| Formula | Space group | System | Theory | Remark | Highest zone-center phonon [cm⁻¹] |
|---|---|---|---|---|---|
| La4RuIr | Cmmm | - | PET-OMat-S (machine-learned potential) | without LO-TO splitting | 164 |
| Ga5PAs2Sb2 | R3m | - | PET-OMAD-S (machine-learned potential) | without LO-TO splitting | 341 |
| Rb2TiCl4Br2 | I4/mmm | +1.6% biaxial strain parallel to (001) | PET-OMat-S+D3(BJ) (machine-learned potential) | without LO-TO splitting | 320 |
| ordered Al0.75Ga0.25 | Pm-3m | - | optPBE-vdW | without LO-TO splitting | 267 |